Simulation summary

a 6-atom Ti cluster on Si(111), with one CH3 on each top Si atom, lowest form found, unreacted with the surface by HSE06+D3(BJ)//r²SCAN+rVV10 (remark: the same calculation in r2SCAN+rVV10 missed its lab check; may include a change of the surface itself; includes a change of depth between the clusters; rests on an intact structure that is metastable against reacting with the surface; the program warned about an electronic state) -> energy to split into adsorbed clusters of 4 and 2 atoms 2.98 eV
a 6-atom Co cluster on bare RuAl(110), lowest form found, unreacted with the surface by r²SCAN+rVV10 (remark: this method missed its lab check; a larger cell may hold a lower, longer shape; the program warned about an electronic state; the slab's magnetism may be an artefact; a cluster changed between flat and heaped in this method) -> energy to split into adsorbed clusters of 4 and 2 atoms 1.22 eV
Fe_6 cluster on the clean MgO(100) surface, lowest form found, unreacted with the surface by r²SCAN+rVV10 (remark: this method missed its lab check; a larger cell may hold a lower, longer shape) -> energy to split into adsorbed clusters of 4 and 2 atoms 3.35 eV